Computed values

formula; symmetry; theory; result
Pt3Cu3Ga2; Pmmm; DFT-r2SCAN; "interband ε2 (0.5 eV) 55; interband ε2 (0.75 eV) 65; interband ε2 (1 eV) 43; interband ε2 (1.25 eV) 34; interband ε2 (1.5 eV) 27; interband ε2 (2 eV) 20"
DyAuGe; P63mc; DFT-r2SCAN; "interband ε2 (3 eV) 12; interband ε2 (5 eV) 9.4"